According to HISS, the LiSbO3 (11-20) surface in R-3c, #167 (10.4 Å thin film) has an electron affinity (EA) of 5.65 eV.
According to LDA, the MnSe2O5 (001) surface in C2/c, #15 (12.7 Å thin film) has an electron affinity (EA) of 3.42 eV.
According to HSE06+D3(BJ), an ultrathin sheet of ScOBr in Pmmn, #59 (3-layer-thick film) has an electron affinity (EA) of 3.28 eV.
According to LDA, the (11-20) surface of GaAl3PSb3 in R3m (10.6 Å film) has an electron affinity (EA) of 4.44 eV.
At the PBEsol level, the Be4CdTe5 (100) surface in I-4m2, #119 (6.1 Å thin film) shows an electron affinity (EA) of 4.33 eV.
According to TASK, the KCl2 (010) surface in C2/m, #12 (6.5 Å thin film) has an electron affinity (EA) of 2.81 eV.
At the r2SCAN+D3(BJ) level, a sheet of Ac2SiBr2 in P-3m1 (2 layers) shows an electron affinity (EA) of 4.05 eV.
At the HSE12 level, the TiVMo2N4 (11-20) surface in P-6m2, #187 (5.6 Å thin film) (remark: doubtful) shows an electron affinity (EA) of 3.68 eV.
At the r2SCAN+SOC level, a sheet of PtPdSe4 in C2/m (1 layer) shows an electron affinity (EA) of 4.92 eV.
At the HSE06+D3(BJ) level, an ultrathin sheet of ZrTiSnS6 in R3, #146 (2-layer-thick film) (remark: doubtful: the cells may differ in a second way, such as a distortion that only some of them made, so their differences needn't come from the stated change) shows an electron affinity (EA) of 5.83 eV.
According to PBEsol, the LaZnSi (100) surface in I-4m2, #119 (4.2 Å thin film) has an electron affinity (EA) of 2.90 eV.
According to PBEsol, the Cd2Hg3STe4 (010) surface in Cm, #8 (4.5 Å thin film) has an electron affinity (EA) of 3.69 eV.